DFT results

According to DFT (r2SCAN), Mg2Cd3SeTe4 [Cm] has a mean first-shell distance ⟨R⟩ for the Mg site of 2.933 Å.

At the r2SCAN+D3(BJ) level, monoclinic Mg₂SO₄ [#13] shows a mean first-shell distance ⟨R⟩ for the Mg site of 2.057 Å.